| Crystal | Space group | System | Method | Remark | Result |
|---|---|---|---|---|---|
| Si(100)-(2×1), with one OH and one H on each dimer, and every OH on the same side of the row | - | Cl atom (in Cl2HSi; bonded to Si; one of 2 alike) of reacted SiHCl3 (split into Cl2H2OSi (with OH from the slab, with no bond to the surface) and Cl (on Si)), coverage 0.85 per nm² | r²SCAN on r²SCAN+rVV10 geometries | other products may be lower | Bader charge of Cl (ground state) -0.76 e; Bader charge of Cl (with the core hole, counting its charge) 0.04 e; adsorbate's gain of Bader electrons with the core hole (which overstates the charge transfer) 0.11; range of the initial-state Cl 2p3/2 shifts over the like atoms (highest less lowest) 0.12 eV |
| gaseous NI2 | - | name: nitrogen diiodide | binary-encounter-Bethe (BEB) theory on Hartree-Fock orbitals with an ωB97M-V threshold | not checked against measurements; its ionization threshold is unsure | peak total electron-impact ionization cross section 12.0 Å²; electron energy at the peak of the ionization cross section 58 eV |
| Ru (0001), bare | - | reaction MoCp2H2 → C10H11Mo* + H* (by C-H scission; MoCp2H2 = bis(cyclopentadienyl)dihydridomolybdenum), 1.01 nm² cell | r²SCAN+rVV10 | this method missed its lab check on barriers; crowded by its periodic images | transition-state energy (relative to the separated reactants) -3.42 eV |
| hexagonal MoS2 | #194 | 2H polytype, in tension along [2-1-10], other stresses relaxed | optB88-vdW | the same calculation in r2SCAN+rVV10 missed its lab check; the structure may change to another form before the highest stress | ideal tensile strength (first peak of the true stress) 16.6 GPa |
| CH3N(CH2)CH2CN(CH)CH3(a) → CH3N(CH)CH2CN(CH)CH3(a) + H(a) on CoAl(110)-Al/Co | - | - | r²SCAN+rVV10//rev-vdW-DF2 | the same calculation in rev-vdW-DF2 missed its lab check; the slab's lower magnetic state isn't used | activation barrier from the adsorbed reactant 0.48 eV |
| a parallel bilayer of H-WTe2 on H-MoTe2 midway between AbA BcB and AbA CaC stacking | - | sites lettered from the bottom, anions in capitals, strained to a common lattice | DFT (LDA) | not checked against measurements | energy relative to AbA BcB stacking 23.81 meV per unit cell; interlayer spacing between the facing atomic planes 3.524 Å; electrostatic potential step (vacuum above minus below) 39.3 mV |
| amorphous Si3N4 with 4.3 NH2 and 4.3 NH per nm² | - | reaction [C2H3O2]* + Mo(C6H6)2 → [C2H3O2]Mo(C6H6)* + C6H6 at a full inhibitor layer of acetic acid (bound by AcOH + NH2* → C2H3O2* + NH3; 4.3 per nm²), less one molecule per cell,, 1.16 nm² cell, gas at 10 Pa | transition-state theory on r²SCAN+rVV10 | not checked against measurements; a structure isn't fully relaxed; from a constrained structure, not a true saddle; its edge-sharing tetrahedra may be unusually reactive; one patch of a glass that a learned potential made; the slab has a lower form; the true top may be higher; with estimated vibrations | log10 of the reaction probability per collision (250 °C) -4.0 |
| hexagonal GaN | #186 | shear displacement of 1/3[1-100] across the (0001) slip plane, in the glide set, under 3% tensile strain along the plane's normal, counting the work against that constant stress | PBEsol on r²SCAN geometries | not checked against measurements | unstable stacking fault energy (relaxed only along the normal) 1647 mJ/m²; fault energy after the whole slip (relaxed only along the normal) 36.8 mJ/m² |
| atomic F adsorbed on aminated monoclinic HfO2(001), with 3.8 bridging NH2 and 3.8 bridging OH per nm² | - | coverage 0.95 per nm² | rev-vdW-DF2//r²SCAN+rVV10 | not checked against measurements; the surface is metastable, as it has a lower form; a bond of the surface opens | adsorption energy (negative if bound) -3.33 eV; adsorption energy (against half a free F2 molecule) -2.15 eV |
| isolated neutral O–P diatomic system | - | lowest electronic state found, classical scattering by the repulsive part of the potential, O striking P at rest, by laboratory energy | scalar-relativistic r²SCAN | not checked against measurements | nuclear stopping cross section (at 152 eV) 137 eV Å²; nuclear stopping cross section (at 455 eV) 230 eV Å²; nuclear stopping cross section (at 1517 eV) 315 eV Å²; nuclear stopping cross section (at 4550 eV) 375 eV Å² |
| gas-phase CF2Br2 fragmenting into CFBr2 and atomic fluorine | - | - | CCSD(T)//ωB97X-D3(BJ) | not checked against measurements | bond dissociation energy at 0 K 4.83 eV |
| gaseous ReI2⁺ | - | quintet, cation of: rhenium diiodide | ωB97X-D3(BJ) | - | harmonic wavenumber (mode 1 of 3 in ascending order) 48 cm-1; harmonic wavenumber (mode 2 of 3 in ascending order) 246 cm-1; harmonic wavenumber (mode 3 of 3 in ascending order) 277 cm-1 |
| cubic Mo | #229 | suspended (110)-oriented film, 2.9 nm in thickness,, 13 atomic layers, 300 K, current along [001] | RPBE on rescaled r²SCAN geometries | not checked against measurements | ballistic conductance per width 48.0 G₀/nm; ballistic conductance per cross-sectional area 1.27 ×10¹⁵ S/m²; ratio to the bulk's ballistic conductance per area 1.02; ratio to the bulk's conductivity (at the same constant relaxation time) 0.914 |
| elementary step SiIOCH3* + * → CH3O* + SiI* on Si-terminated TaSi2(10-12) | - | - | harmonic transition-state theory on optB88-vdW//rev-vdW-DF2 | the same calculation in rev-vdW-DF2 missed its lab check on barriers | log10 of the backward rate constant in s⁻¹ (300 °C, per site at unit coverages) 8.1 |
| gaseous Si(allyl)H3 | - | - | PBE0-D3(BJ) | - | shortest Si-C distance (centre to ligand) 1.886 Å; longest Si-C distance (centre to ligand) 3.735 Å; Si-H distance (centre to ligand) 1.488 Å; intrinsic atomic orbital charge on the central Si 0.65 e; Bader charge on the central Si 2.71 e |
| o-phase Hf0.5Zr0.5O2(100) on an amorphous SiO2 layer | - | O atom (bonded to 2 Si at 1.62 Å with an angle of 160°; 4.9 Å from the defect's centre; 5.3 Å into the amorphous SiO2 from the interface) at an O vacancy (charge 0; 3.3 Å into the amorphous SiO2 from the interface) in a stack | PBEsol ΔSCF on HSE06 geometries | atoms' shifts narrowly missed their lab check; one small model of the interface; the alloy is an ordered stand-in | core-level O 1s binding-energy shift (relative to the same atom without the defect) -0.02 eV; initial-state part of the O 1s shift (relative to the same atom without the defect) 0.02 eV; final-state (screening) part of the O 1s shift (relative to the same atom without the defect) -0.04 eV |
| YIr2Si2 | I4/mmm | r2SCAN structure | r²SCAN + spin-orbit coupling + Boltzmann transport with a constant relaxation time | the same calculation in r2SCAN missed its lab check on Hall coefficients for a constant mean free path | ordinary weak-field Hall coefficient at 295 K (negative if electron-like) (field along a) 5.67 ×10⁻¹⁰ m³/C; ordinary weak-field Hall coefficient at 295 K (negative if electron-like) (field along c) 4.21 ×10⁻¹⁰ m³/C; ordinary weak-field Hall coefficient at 295 K (negative if electron-like) (averaged over directions) 5.19 ×10⁻¹⁰ m³/C |
| InGaZnO4 with an amorphous structure | - | O atom (bonded to 2 In, 1 Ga and 1 Zn; 3.36 Å from the defect) at an O vacancy (charge 0; the missing O was bonded to 2 In and 1 Zn; nearest metals In at 1.8 Å, In at 1.8 Å, Zn at 2.9 Å, Zn at 3.4 Å and Ga at 3.6 Å) | DFT (r2SCAN) | such values missed their lab check; a learned potential made the glass | quadrupole coupling C_Q of ¹⁷O 2.44 MHz; field-gradient asymmetry η 0.76 |
| h-BN | P63/mmc | interstitial F, with the pure elements as reservoirs | rev-vdW-DF2 with HSE06 band edges | a lower state may be missing; not checked against measurements | formation energy with Fermi level in mid gap -1.62 eV; most stable charge with Fermi level in mid gap -1 e |
| rutile SnO2 | #136 | Ag substituting for Sn | hybrid DFT (HSE06) | a charge may not be stable | lowest stable charge -2 e |
| gas-phase ion-pair dissociation e⁻ + H2SO4 → HOSO3⁻ + H⁺ + e⁻ | - | parent molecule: sulfuric acid | ωB97M-V//ωB97X-D3(BJ) | not checked against measurements | thermochemical threshold energy at 0 K 13.37 eV |
| gas-phase ion-pair formation e⁻ + SnH2(NMe2) → SnH2⁺ (as loosely held pieces) + NMe2⁻ + e⁻ | - | - | CCSD(T)//ωB97X-D3(BJ) | not checked against measurements | thermochemical threshold energy at 0 K 8.85 eV |
| bare TiN(100) surface | - | tricarbonyl(2,3-dimethylbutadiene)ruthenium adsorbed on a full inhibitor layer of trimethoxy(propyl)silane (bound by Si(nPr)(OMe)3 → SiC5H13O2* + CH3O*; 1.7 per nm²), less one molecule per cell,, 1.78 nm² cell | transition-state theory on optB88-vdW//r²SCAN+rVV10 | not checked against measurements; with estimated vibrations | Arrhenius activation energy of molecular desorption (250 °C) 1.59 eV; log10 of the rate constant of molecular desorption in s⁻¹ (150 °C) 1.5; log10 of the rate constant of molecular desorption in s⁻¹ (250 °C) 5.1; log10 of the rate constant of molecular desorption in s⁻¹ (350 °C) 7.6 |
| a free-standing (011) film of 8 cation layers cut from polar orthorhombic (Pca21) ZrO2 | - | polar axis c, with 1 HF taken up on each face per 38 Å² cell | r²SCAN+rVV10 | not checked against measurements; it may have no barrier to the lower form; only metastable | spacing between cation layers 7 and 8 (counted from the polarization's positive face) 1.591 Å |
| gaseous CH4 | - | name: methane | r²SCAN-D4//ωB97X-D3(BJ) | - | adiabatic ionization energy 12.32 eV |
| HfF4 (100) | - | reaction HfBr2* + F* + SiBr4(g) → HfBr3* + SiFBr3(g) at a top Hf atom (originally bonded to 6 F), 1.52 nm² cell | ωB97M-V//r²SCAN+rVV10 | not checked against measurements; a state may be metastable | reaction energy of the ligand's uptake 0.10 eV |
| rock salt AlN with Er on 4.17% of the cation sites | - | stress-free, one quasi-random Al46Er2N48 cell | DFT (LDA) | the same calculation in HSE06 missed its lab check; 4f levels left out | calculated band gap (counting any defect levels) 3.90 eV |
| the gas-phase reaction Si5H12 → Si(SiH3)3 + SiH3 | - | - | r²SCAN-D4//PBE0-D3(BJ) | - | bond dissociation enthalpy at 298 K 283.1 kJ/mol |
| the gas-phase dissociation Co(CO)2(NO)(PH3)⁺ → Co(CO)(NO)(PH3) + CO⁺ | - | - | ωB97M-V//ωB97X-D3(BJ) | not checked against measurements; spin-contaminated | dissociation energy at 0 K 8.39 eV |
| interstitial F at the NiAl(110)/Si-terminated 3C-SiC(111) interface | - | one solute atom per 1.16 nm², matched at 10:14 surface cells, rotated by 10.9°, SiC strained by 1.4% and -0.6% | DFT (r2SCAN) | this method missed its lab check; an idealized interface, with no sites tried inside the SiC | Rice-Wang change in the work of separation per solute atom (negative if embrittling) (solute on the NiAl fracture surface) -0.96 eV; change in the work of separation per area (solute on the NiAl fracture surface) -0.13 J/m² |
| tetragonal CuAl2 | #140 | (3 1 0) facet, outer planes as cut: Al/Al/Cu2/Al at depths of 0.0/0.1/0.4/0.6 Å, axes: 6.0 × 6.0 × 4.9 Å | RPBE//rev-vdW-DF2 | not checked against measurements | surface energy 1.13 J/m2 |
| aqueous conversion of [Ni(C2H7NO)(H2O)4]²⁺ (octahedral, triplet, ligand bound by 1 alcohol OH and 1 amine N, protonated at coordinated alcohol O) to [Ni(C2H7NO)(H2O)5]²⁺ (octahedral, triplet, ligand bound by 1 amine N, protonated at alcohol O) | - | balanced by liquid water; ligand, in any protonation state: ethanolamine | r²SCAN-D4/SMD//B3LYP-D4 with no outer waters | not checked against measurements | standard Gibbs energy change at 25 °C 16.0 kJ/mol |